Computed values

crystal	space group	case	method	remark	result
4H-carborundum	P6_3mc, #186	defect pair of a Si vacancy and Si-site vanadium	hybrid DFT (HSE06)	V_Si–v_Si can rearrange into a lower defect; another spin is within 0.1 eV	total spin moment for q = -1 2 Bohr magnetons; total spin moment for q = -2 1 Bohr magnetons; total spin moment for q = -3 0 Bohr magnetons
orthorhombic hafnium(IV) oxide	Pca2_1, #29	defect pair of Hf-site Mg and Hf-site Al (Mg(Hf)–Al(Hf))	hybrid DFT (HSE06)	the host may rearrange around Al_Hf–Mg_Hf(-1)	total spin moment for q = -1 0 Bohr magnetons
alpha-Al2O3	R-3c	La on Al's site next to Ti on Al's site	hybrid DFT (HSE06)	-	total spin moment for q = +2 1 Bohr magnetons; total spin moment for q = +1 0 Bohr magnetons; total spin moment for q = 0 1 Bohr magnetons; total spin moment for q = -1 2 Bohr magnetons; total spin moment for q = -2 3 Bohr magnetons
α-quartz silicon(IV) oxide	P3_221, #154	defect pair of interstitial O and Si-site C (O(i)–C(Si))	hybrid DFT (HSE06)	C_Si–O_i(-2) is lower with its parts further apart	total spin moment for q = -2 0 Bohr magnetons
cubic diindium trioxide	-	defect pair of In-site Si and In-site Si (Si(In)–Si(In))	hybrid DFT (HSE06)	-	total spin moment for q = +3 1 Bohr magnetons; total spin moment for q = +2 0 Bohr magnetons
germanium	-	defect pair of a H interstitial and a monovacancy (H(i)–V(Ge))	hybrid DFT (HSE06)	-	total spin moment for q = 0 1 Bohr magnetons; total spin moment for q = -2 1 Bohr magnetons; total spin moment for q = -3 0 Bohr magnetons
beta-gallium sesquioxide	C2/m, #12	defect pair of interstitial Ga and O-site C (Ga(i)–C(O))	hybrid DFT (HSE06)	C_O–Ga_i(+6) may not be converged	total spin moment for q = +6 1 Bohr magnetons
gallium mononitride	-	defect pair of Ga-site Li and Ga-site Cd (Li(Ga)–Cd(Ga))	hybrid DFT (HSE06)	the host may rearrange around Cd_Ga–Li_Ga(0)	total spin moment for q = 0 1 Bohr magnetons